Q: What does PBEsol ΔSCF on r²SCAN+rVV10 geometries give for a surface Al atom (bonded to 6 Ni and 2 Al, and to N of the adsorbate; 0.3 Å above the adsorbate-free surface's top heavy atom) beside intact adsorbed HNEt2 on clean (110) surface of NiAl (surface coverage 1.08 nm⁻²) (remark: its lab check passed, but had no case like this)?
A: The Al 2p3/2 chemical shift referenced to the substrate's own Al 2p3/2 line is 0.31 eV.

Q: What does r²SCAN+rVV10 give for the reaction C6H6O3P* + H* → PhPO3H2 at a full inhibitor layer of phenylphosphonic acid (bound by PhPO3H2 + OH* → PC6H6O3* + H2O; 3.6 per nm²) on amorphous Al2O3 with 7.2×10¹⁴ OH/cm² (slab cell with a surface area of 1.11 nm²) (remark: this method missed its lab check on layers' densities and losses; one patch of a glass that a learned potential made; other bonds change too; the slab has a lower form)?
A: The reaction energy to the adsorbed products is 1.57 eV, the energy change of reaction, with the gaseous product released from the surface is 4.34 eV and the gaseous product desorption energy is 2.77 eV.

Q: What does r²SCAN + dilute-defect thermodynamics give for the point defect Si_{i} in RhSi [P213, no. 198] (remark: not checked against measurements; a host atom left its site as it relaxed; may not be converged with the cell's size)?
A: The low-temperature effective formation energy at exact stoichiometry is 4.92 eV.

Task: estimate the r2SCAN result for the Hf_{In}-O_{i} associate in ZnGaInO4 [P2/m, no. 10] (row-wise Ga–Zn order, net charge -1, O-site neighbours: 1 Zn at 1.98 Å and 3 In at 2.15–2.17 Å, In-site neighbours: 6 O at 2.15–2.21 Å) (remark: such values missed their lab check, which had only other elements).
Answer: initial-state Zn 2p core-level shift ΔE_B with respect to the perfect crystal for the atom at 2.0 Å from the defect centre -0.63 eV, initial-state chemical shift of the In 3d binding energy with respect to the defect-free host, averaged over 2 atoms located 2.6 Å from the center of the defect -0.25 eV and initial-state chemical shift of the Zn 2p binding energy with respect to the defect-free host, averaged over 2 atoms located 3.8 Å from the center of the defect -0.30 eV

Task: estimate the RPBE result for the interfacial oxygen interstitial in coincidence-matched CoSi2(111)/Ti(0001) with the CoSi2 slab terminated by Si (one impurity atom per 0.86 nm², near-coincidence match of 7:12 surface cells, in-plane rotation 10.9°, misfit accommodated by straining the titanium -2.2% and -2.2%) (remark: the same calculation in r2SCAN missed its lab check; an idealized interface, with no sites tried inside the Ti; the partner has distorted; the fracture surfaces are metastable; the interface was relaxed in a higher electronic state; the conductor would break within itself first).
Answer: Rice-Wang strengthening energy per solute atom (positive = strengthening, negative = embrittling), solute remaining on the Ti surface -0.62 eV

Task: estimate the transition-state theory with Eckart tunneling on PBE0-D3(BJ)//ωB97X-D3(BJ) result for the formation of W(NH2NH)(OH)F4 from WOF4 and N2H4 via gas-phase addition (remark: not checked against measurements; may be far slower at low pressure).
Answer: log10 of the high-pressure-limit rate constant (cm³ molecule⁻¹ s⁻¹) at 100 °C -19.3, log10 of the high-pressure-limit rate constant (cm³ molecule⁻¹ s⁻¹) at 200 °C -18.6, log10 of the high-pressure-limit rate constant (cm³ molecule⁻¹ s⁻¹) at 300 °C -17.9 and log10 of the high-pressure-limit rate constant (cm³ molecule⁻¹ s⁻¹) at 400 °C -17.5

Task: estimate the PBEsol result for the point defect V_{Pd} in Al3Pd2 [P-3m1, no. 164] (remark: the same calculation in r2SCAN missed its lab check on diffusion in compounds).
Answer: defect formation energy (effective), E_f^eff, for the on-stoichiometry crystal at 300 °C 0.97 eV

Q: What does PBEsol ΔSCF on r²SCAN+rVV10 geometries give for an F atom (bonded to Ta of the surface; one of 2 alike) of reacted octafluorocyclobutane (split into C4F6 (on Ta) and 2 × F (on Ta)) on bare cubic TaN(100), distorted (coverage 0.65 per nm²) (remark: not checked against measurements; the thin slab distorts; the surface is metastable, as it has a lower form; the slab is probably too thin, so it may be 0.4 eV off; other products may be lower)?
A: The F 1s core-level shift (CLS) from F bound to C in gas-phase C4F8 after conversion to the vacuum scale by adding the adsorbate-free surface's work function is -6.83 eV.

Q: What does RPBE//rev-vdW-DF2 give for the surface reaction CH3CC* → CH2CC* + H* on the Si-terminated PtSi(011) surface (axes b < a < c)?
A: The E_TS − E_IS, with the adsorbed reactant as initial state is 1.41 eV.

Q: What does harmonic transition-state theory on optB88-vdW//rev-vdW-DF2 give for the elementary step Ru(C2H5)(CO)2* + * → Ru(CO)2* + C2H5* on Ru(10-11) (remark: the same calculation in rev-vdW-DF2 missed its lab check on barriers; the barrier may be far too high, as the path may not begin at the reactant's lowest pose)?
A: The decadic logarithm of the forward rate coefficient in s⁻¹ at 200 °C is 8.7, the decadic logarithm of the forward rate coefficient in s⁻¹ at 300 °C is 9.6, the decadic logarithm of the forward rate coefficient in s⁻¹ at 400 °C is 10.2 and the lg(k_rev/s⁻¹) at 300 °C, site-normalised, unit coverages is 7.9.

Q: What does PBEsol give for SrTiO3 (perovskite, 8 f.u. cell, 6 Sn in place of Ti) (one SQS supercell relaxed to zero stress, P21 symmetry, a_pc ≤ b_pc ≤ c_pc, monodomain, fixed-strain response at T = 0 K) (remark: not checked against measurements; omits the quantum motion that keeps real SrTiO3 non-polar)?
A: The ε_r along a between E = −1 and +1 MV/cm is 25.2, the ΔP_a at E = 1 MV/cm is 2.15 μC/cm2 and the stored energy density at 1 MV/cm along a is 1.07 J/cm³.

Task: estimate the r²SCAN ΔSCF on r²SCAN+rVV10 geometries result for a C atom (in a molecule with no bond to the surface; bonded to 3 H and C; one of 4 alike) of intact adsorbed Zr(NEtMe)4 on a-SiO2 with CH3 bonded to surface Si at 4.1 groups/nm² (surface coverage 0.69 nm⁻²) (remark: its lab check passed, but had no case like this; one small patch, and a learned potential made the glass).
Answer: C 1s binding energy (referenced to the vacuum level of the adsorbate-free surface, calibrated to one measured line) 289.24 eV

Task: estimate the RPBE result for Au4 cluster on Cu(100) (lowest-energy structure found, unreacted with the surface) (remark: the same calculation in r2SCAN+rVV10 missed its lab check; a larger cell may hold a lower, longer shape).
Answer: E_b = [n E_adatom/slab − E_cluster/slab − (n − 1) E_slab]/n 0.03 eV, ΔE for detaching one adatom to infinite separation on the surface -0.04 eV, ΔE per atom relative to bulk metal -0.24 eV, binding energy per atom relative to free atoms (positive = bound) 2.70 eV and E_2 + E_2 − E_N (adsorbed clusters, N the total number of atoms) 0.02 eV

Task: estimate the PBEsol on HSE06 geometries result for the point defect Zn_{Si} in Si2N2O [Cmc21, no. 36] (charge 0, spin 1, about C1 symmetry, nucleus: Si with 1 O at 1.61 Å and 3 N at 1.71 to 1.74 Å, 1.74 Å from the atom with the most spin) (remark: the isotropic part lacks core polarization).
Answer: ²⁹Si isotropic hyperfine coupling constant 9.80 MHz and anisotropic HF interaction constant b for ²⁹Si (defined by A∥ = a + 2b) 0.15 MHz

Q: What does DLPNO-CCSD(T)/CBS//B3LYP-D4 plus ωB97M-V/SMD solvation give for the aqueous cleavage of the B-O bond of B(OH)2-OPO(OH)2 (a cluster model of borophosphosilicate glass) by HF (1 M etchant, 3 more waters treated explicitly, associative channel) (remark: this method missed its lab check)?
A: The ΔG_RC relative to isolated reactants (T = 25 °C) is 0.2 kJ mol⁻¹, the activation free energy ΔG‡ from the isolated reactants to TS1 at 25 °C (H transfer with formation of the B-F bond) is 40.1 kJ mol⁻¹, the free energy of the adduct intermediate relative to the isolated reactants at 25 °C is -9.2 kJ mol⁻¹, the ΔG‡(TS2) with respect to the separated reactants for B–O bond scission at 25 °C is 3.5 kJ mol⁻¹ and the Gibbs free energy of the product complex relative to the separated reactants at 25 °C is -13.5 kJ mol⁻¹.

Q: What does PBEsol on r²SCAN+rVV10 geometries give for wz-AlN with V_Al at the 180° DW on (10-10) (zigzag inversion domain boundary (IDB*), charge state q = -3, one defect per 93 Å² of wall) (remark: not checked against measurements; uncorrected for its images' field, which can attract the wall)?
A: The defect-to-DW binding energy (positive means attraction) is 0.630 eV and the absolute energy difference between the two domains is 0.000 eV.